First-principles data

When TlPtSbO6 in P312 is calculated with MACE-MPA-0 (machine-learned potential), the c44 is 33.32 GPa, the Poisson's ratio from the Hill-averaged bulk and shear moduli is 0.293, the polycrystalline longitudinal sound velocity is 4.194 km/s, the isotropic aggregate VS is 2.270 km/s and the Debye temperature (elastic) is 318.8 K.
We ran SevenNet-0 (machine-learned potential) on 211 MAX phase Zr2AlC and found that its c44 is 48.60 GPa, its Poisson's ratio from the Hill-averaged bulk and shear moduli is 0.333, its polycrystalline longitudinal sound velocity is 5.890 km/s, its isotropic aggregate VS is 2.948 km/s and its Debye temperature (elastic) is 378.6 K.
When MgCu2SiS4 in I-42m is calculated with PET-OMat-S (machine-learned potential), the c44 is 41.15 GPa, the Poisson's ratio from the Hill-averaged bulk and shear moduli is 0.327, the polycrystalline longitudinal sound velocity is 5.845 km/s, the isotropic aggregate VS is 2.963 km/s and the Debye temperature (elastic) is 371.1 K.
We ran PET-OMat-S (machine-learned potential) on HfTiMoPd in P4mm and found that its c44 is 43.22 GPa, its Poisson's ratio from the Hill-averaged bulk and shear moduli is 0.354, its polycrystalline longitudinal sound velocity is 4.589 km/s, its isotropic aggregate VS is 2.181 km/s and its Debye temperature (elastic) is 283.8 K.
When MgHfN2 in P3m1 is calculated with PET-OMAD-S+D3(BJ) (machine-learned potential), the c44 is 8.35 GPa, the Poisson's ratio from the Hill-averaged bulk and shear moduli is 0.377, the polycrystalline longitudinal sound velocity is 5.610 km/s, the isotropic aggregate VS is 2.492 km/s and the Debye temperature (elastic) is 365.3 K.
When MnNi2Al4 in R-3m is calculated with PET-OMat-S (machine-learned potential), the c44 is 72.08 GPa, the Poisson's ratio from the Hill-averaged bulk and shear moduli is 0.247, the polycrystalline longitudinal sound velocity is 6.729 km/s, the isotropic aggregate VS is 3.900 km/s and the Debye temperature (elastic) is 541.1 K.
When Mo2CoAl3 in R-3m is calculated with SevenNet-l3i5 (machine-learned potential), the c44 is 92.17 GPa, the Poisson's ratio from the Hill-averaged bulk and shear moduli is 0.334, the polycrystalline longitudinal sound velocity is 7.220 km/s, the isotropic aggregate VS is 3.603 km/s and the Debye temperature (elastic) is 500.3 K.
When Sr4Au3Sb in I4/mmm is calculated with PET-MAD-S 1.6 (machine-learned potential), the c44 is 21.80 GPa, the Poisson's ratio from the Hill-averaged bulk and shear moduli is 0.250, the polycrystalline longitudinal sound velocity is 3.064 km/s, the isotropic aggregate VS is 1.768 km/s and the Debye temperature (elastic) is 190.2 K.
When Cd4S2SeTe in P3m1 is calculated with MACE-MPA-0 (machine-learned potential), the c44 is 12.21 GPa, the Poisson's ratio from the Hill-averaged bulk and shear moduli is 0.351, the polycrystalline longitudinal sound velocity is 3.439 km/s, the isotropic aggregate VS is 1.646 km/s and the Debye temperature (elastic) is 177.7 K.
When ordered Si0.5Ge0.5 in I-4 (same cell size and shape as SiSn) is calculated with GFN1-xTB (tight binding), the c44 is 28.59 GPa, the Poisson's ratio from the Hill-averaged bulk and shear moduli is 0.244, the polycrystalline longitudinal sound velocity is 5.165 km/s, the isotropic aggregate VS is 3.006 km/s and the Debye temperature (elastic) is 331.9 K.
We ran PET-MAD-S 1.6 (machine-learned potential) on Ca4ZnPb2 in R-3m (same cell size and shape as Ca4HgPb2) and found that its c44 is 22.48 GPa, its Poisson's ratio from the Hill-averaged bulk and shear moduli is 0.182, its polycrystalline longitudinal sound velocity is 3.531 km/s, its isotropic aggregate VS is 2.202 km/s and its Debye temperature (elastic) is 227.4 K.
We ran DFT-r2SCAN on NiPbF6 in R-3 and found that its c44 is 45.47 GPa, its max. atomic spin moment ms is 1.747 μ_B, its Poisson's ratio from the Hill-averaged bulk and shear moduli is 0.198, its polycrystalline longitudinal sound velocity is 3.474 km/s, its isotropic aggregate VS is 2.131 km/s and its Debye temperature (elastic) is 296.0 K.
We ran DFT-PBEsol on Ge4Si7C in P3m1 and found that its c44 is 53.34 GPa, its Poisson's ratio from the Hill-averaged bulk and shear moduli is 0.247, its HV (empirical estimate) is 8.255 GPa, its polycrystalline longitudinal sound velocity is 6.733 km/s, its isotropic aggregate VS is 3.902 km/s and its Debye temperature (elastic) is 481.2 K.
We ran PET-OMAD-S (machine-learned potential) on Mo3WTi2C6 in P-3m1 and found that its c44 is 179.6 GPa, its Poisson's ratio from the Hill-averaged bulk and shear moduli is 0.291, its polycrystalline longitudinal sound velocity is 7.442 km/s, its isotropic aggregate VS is 4.043 km/s and its Debye temperature (elastic) is 621.9 K.
We ran PET-OMAD-S (machine-learned potential) on CsKNa2Zn4P4 in I4mm and found that its c44 is 7.94 GPa, its Poisson's ratio from the Hill-averaged bulk and shear moduli is 0.257, its polycrystalline longitudinal sound velocity is 3.498 km/s, its isotropic aggregate VS is 2.000 km/s and its Debye temperature (elastic) is 234.4 K.
We ran PET-OMat-S (machine-learned potential) on Ba2Ni2Pd2Sb3 in I-4m2 (same cell size and shape as Ba2Pt2Pd2Sb3) and found that its c44 is 24.34 GPa, its Poisson's ratio from the Hill-averaged bulk and shear moduli is 0.305, its polycrystalline longitudinal sound velocity is 3.383 km/s, its isotropic aggregate VS is 1.792 km/s and its Debye temperature (elastic) is 200.9 K.